DFT results

tetragonal BaSrZrSnO6 (I-4) / DFT (r2SCAN) (remark: doubtful) / hole eff. mass (directional harmonic avg.) 1.895 m0
trigonal Al5GaN6 (P31m) / DFT (r2SCAN) / hole eff. mass (directional harmonic avg.) 0.704 m0
tetragonal Ba2Sr2HfZr3O12 (P4mm) / DFT (PBE) (remark: doubtful) / hole eff. mass (directional harmonic avg.) 1.230 m0
tetragonal BaH2GeO4 (I-42d) / DFT (PBEsol) (remark: doubtful) / hole eff. mass (directional harmonic avg.) 4.130 m0
Mg2Zn3CdO6 (Cm) / DFT (PBE) / hole eff. mass (directional harmonic avg.) 0.637 m0
Sc2InCu3O6 (C2/m) / DFT (r2SCAN) (remark: doubtful) / hole eff. mass (directional harmonic avg.) 2.541 m0
monoclinic ordered W0.5Mo0.5Te2 (Cm) / PBE+D3(BJ) / hole eff. mass (directional harmonic avg.) 1.436 m0
monoclinic ZrTiSn2S8 (P2) / PBE+D3(BJ) (remark: doubtful: the gap is so narrow that the bands may be inverted) / hole eff. mass (directional harmonic avg.) 0.584 m0